- α-Al2O3 (space group R-3c, #167), nearest-neighbor F_O–Hf_Al pair, charge -1, spin 1/2, about C1 symmetry, nucleus: O with 3 Al at 1.82 to 1.99 Å and 1 Hf at 2.12 Å, 2.12 Å from the atom with the most spin: DD-PBE0 on HSE06 geometries isotropic ¹⁷O hyperfine coupling a -11.5 MHz, axial ¹⁷O hyperfine coupling b (A∥ = a + 2b) -6.61 MHz, quadrupole coupling eQVzz/h of ¹⁷O 2.81 MHz, net spin on the atom (in its Voronoi cell) 0.054 electrons
- cubic MgO (space group Fm-3m, #225), point defect Ga_Mg, charge 0, spin 1/2, about Oh symmetry, nucleus: O with 6 Mg at 2.10 to 2.11 Å, 3.64 Å from the atom with the most spin, mean of 8 alike: PBEsol on HSE06 geometries (remark: this charge is never the stable one) isotropic ¹⁷O hyperfine coupling a -8.31 MHz, axial ¹⁷O hyperfine coupling b (A∥ = a + 2b) -0.18 MHz, quadrupole coupling eQVzz/h of ¹⁷O -0.01 MHz, net spin on the atom (in its Voronoi cell) 0.002 electrons
- o-HfO2 (space group Pca21, #29), point defect Lu_Hf, charge +1, spin 1, about C1 symmetry, nucleus: O with 2 Hf at 2.12 to 2.16 Å, 1 Lu at 2.35 Å and 1 O at 2.36 Å, with the most spin: HSE06 hybrid DFT (remark: a lower, rearranged state exists; the electron may be partly the host's own) isotropic ¹⁷O hyperfine coupling a -25.4 MHz, axial ¹⁷O hyperfine coupling b (A∥ = a + 2b) -49.8 MHz, quadrupole coupling eQVzz/h of ¹⁷O -10.8 MHz, field-gradient asymmetry η 0.10, net spin on the atom (in its Voronoi cell) 0.640 electrons, net s spin on the atom (in its PAW sphere) 0.011 electrons
- cubic Y2O3 (space group Ia-3), N on O's site next to N on O's site, charge +2, spin 1, about C2 symmetry, nucleus: O with 4 Y at 2.28 to 2.32 Å, 2.92 Å from the atom with the most spin, mean of 2 alike: HSE06 hybrid DFT isotropic ¹⁷O hyperfine coupling a -2.16 MHz, axial ¹⁷O hyperfine coupling b (A∥ = a + 2b) -1.39 MHz, quadrupole coupling eQVzz/h of ¹⁷O -0.88 MHz, field-gradient asymmetry η 0.68, net spin on the atom (in its Voronoi cell) 0.015 electrons, net s spin on the atom (in its PAW sphere) 0.001 electrons
- wurtzite ZnO, nearest-neighbor S_O–Vac_Zn pair, charge -1, spin 1/2, about Cs symmetry, nucleus: O with 4 Zn at 1.96 to 1.98 Å, 3.48 Å from the atom with the most spin, mean of 2 alike: DD-PBE0 on HSE06 geometries (remark: this charge is never the stable one) isotropic ¹⁷O hyperfine coupling a -2.45 MHz, axial ¹⁷O hyperfine coupling b (A∥ = a + 2b) -2.72 MHz, quadrupole coupling eQVzz/h of ¹⁷O -0.48 MHz, net spin on the atom (in its Voronoi cell) 0.015 electrons
- α-quartz GeO2, nearest-neighbor Vac_Ge–H_i pair, charge 0, spin 1/2, about C1 symmetry, nucleus: O with 1 Ge at 1.78 Å, with the most spin: r²SCAN on HSE06 geometries (remark: in a test radical the isotropic part was over 25% off the all-electron value) isotropic ¹⁷O hyperfine coupling a -95.9 MHz, axial ¹⁷O hyperfine coupling b (A∥ = a + 2b) -137 MHz
- monoclinic ZrO2, nearest-neighbor Ge_Zr–O_i pair, charge +1, spin 1/2, about C1 symmetry, nucleus: O with 4 Zr at 2.14 to 2.28 Å, 2.79 Å from the atom with the most spin: PBEsol on HSE06 geometries isotropic ¹⁷O hyperfine coupling a -4.18 MHz, axial ¹⁷O hyperfine coupling b (A∥ = a + 2b) -3.91 MHz, quadrupole coupling eQVzz/h of ¹⁷O -0.81 MHz, net spin on the atom (in its Voronoi cell) 0.023 electrons
- ordered Hf0.5Zr0.5O2 (space group Pc, #7), nearest-neighbor La_Hf–Vac_O pair, polar orthorhombic phase, Hf and Zr in alternate (001) planes, charge 0, spin 1/2, on the O site with 2 Hf and 1 Zr at a mean 2.11 Å, about C1 symmetry, nucleus: O with 1 Hf at 2.10 Å, 2 Zr at 2.13 to 2.26 Å and 1 La at 2.49 Å, 5.95 Å from the atom with the most spin: HSE06 hybrid DFT isotropic ¹⁷O hyperfine coupling a -8.35 MHz, axial ¹⁷O hyperfine coupling b (A∥ = a + 2b) -1.17 MHz, net spin on the atom (in its Voronoi cell) 0.009 electrons, net s spin on the atom (in its PAW sphere) 0.001 electrons, net p spin on the atom (in its PAW sphere) 0.005 electrons
- β-gallium sesquioxide (space group C2/m), technetium substituting for gallium, charge +3, spin 1/2, on the Ga site with 4 O at a mean 1.84 Å, about Cs symmetry, nucleus: O with 1 Tc at 1.75 Å and 1 Ga at 2.18 Å, 1.75 Å from the atom with the most spin: PBEsol on HSE06 geometries isotropic ¹⁷O hyperfine coupling a -1.65 MHz, axial ¹⁷O hyperfine coupling b (A∥ = a + 2b) -11.0 MHz, quadrupole coupling eQVzz/h of ¹⁷O 2.79 MHz, net spin on the atom (in its Voronoi cell) 0.056 electrons
- hexagonal La2O3, point defect Fe_La, charge +3, spin 2, about C1 symmetry, nucleus: O with 1 Fe at 1.70 Å and 3 La at 2.65 to 2.94 Å, 1.7 Å from the atom with the most spin: PBEsol on HSE06 geometries (remark: this charge is never the stable one; a lower, rearranged state exists; not a gapped ground state in this method) isotropic ¹⁷O hyperfine coupling a -5.81 MHz, axial ¹⁷O hyperfine coupling b (A∥ = a + 2b) 6.99 MHz, quadrupole coupling eQVzz/h of ¹⁷O -5.01 MHz, net spin on the atom (in its Voronoi cell) 0.254 electrons
- rutile TiO2 (space group P42/mnm), Ir on Ti's site, charge +1, spin 1, about D2h symmetry, nucleus: O with 3 Ti at 1.94 to 1.98 Å, 4.57 Å from the atom with the most spin, mean of 8 alike: PBEsol on HSE06 geometries isotropic ¹⁷O hyperfine coupling a -0.19 MHz, axial ¹⁷O hyperfine coupling b (A∥ = a + 2b) -0.58 MHz, net spin on the atom (in its Voronoi cell) 0.006 electrons
- zircon-type ZrSiO4, point defect N_O, charge +3, spin 1, about C1 symmetry, nucleus: O with 1 Si at 1.63 Å and 2 Zr at 2.17 to 2.23 Å, 2.95 Å from the atom with the most spin: PBEsol on HSE06 geometries (remark: this charge is never the stable one; a lower, rearranged state exists) isotropic ¹⁷O hyperfine coupling a -1.88 MHz, axial ¹⁷O hyperfine coupling b (A∥ = a + 2b) -1.67 MHz, quadrupole coupling eQVzz/h of ¹⁷O -2.23 MHz, net spin on the atom (in its Voronoi cell) 0.019 electrons
- tetragonal SrTiO3 (space group I4/mcm, #140), point defect Ir_Ti, charge 0, spin 1/2, about C1 symmetry, nucleus: O with 1 Ti at 1.94 Å, 1 Ir at 1.97 Å and 2 Sr at 2.67 to 2.70 Å, 1.97 Å from the atom with the most spin, mean of 2 alike: r²SCAN on HSE06 geometries (remark: some of the distortion may be the host's own; in a test radical the isotropic part was over 25% off the all-electron value) isotropic ¹⁷O hyperfine coupling a -8.74 MHz, axial ¹⁷O hyperfine coupling b (A∥ = a + 2b) -11.5 MHz
- alpha-quartz SiO2 (space group P3221), Os on Si's site, charge +2, spin 1, about C2 symmetry, nucleus: O with 1 Si at 1.74 Å and 1 Os at 1.78 Å, 1.78 Å from the atom with the most spin, mean of 2 alike: PBEsol on HSE06 geometries (remark: the ground state is unsure) isotropic ¹⁷O hyperfine coupling a -7.08 MHz, axial ¹⁷O hyperfine coupling b (A∥ = a + 2b) 10.2 MHz, quadrupole coupling eQVzz/h of ¹⁷O -6.03 MHz, net spin on the atom (in its Voronoi cell) 0.241 electrons
- bixbyite In2O3 (space group Ia-3, #206), point defect Rh_In, charge +1, spin 1/2, on the In site with 6 O at a mean 2.18 Å, about Ci symmetry, nucleus: O with 4 In at 2.13 to 2.23 Å, 4.07 Å from the atom with the most spin, mean of 2 alike: PBEsol on HSE06 geometries isotropic ¹⁷O hyperfine coupling a -1.84 MHz, axial ¹⁷O hyperfine coupling b (A∥ = a + 2b) -2.81 MHz, quadrupole coupling eQVzz/h of ¹⁷O -0.95 MHz, net spin on the atom (in its Voronoi cell) 0.017 electrons
- rutile SnO2 (space group P42/mnm), Mo on Sn's site, charge +1, spin 1/2, about D2h symmetry, nucleus: O with 1 Mo at 1.99 Å and 2 Sn at 2.10 to 2.11 Å, 1.99 Å from the atom with the most spin, mean of 4 alike: r²SCAN on HSE06 geometries (remark: in a test radical the isotropic part was over 25% off the all-electron value) isotropic ¹⁷O hyperfine coupling a -1.36 MHz, axial ¹⁷O hyperfine coupling b (A∥ = a + 2b) -3.22 MHz